compound, theory, S(products) − S(reactants) at 298 K and 1 bar [J/(mol K)], zero-point energy difference (products minus reactants) [kJ mol⁻¹]
the gas-phase silylation Hf(N(CH3)2)4 + SiH4 → Hf(N(CH3)2)3(SiH3) + HN(CH3)2, ωB97X-D3(BJ), 22.9, 13.6